First-principles data

We ran HSE06 on BiGaO₃ in Pc and found that its calculated direct band gap is 4.05 eV.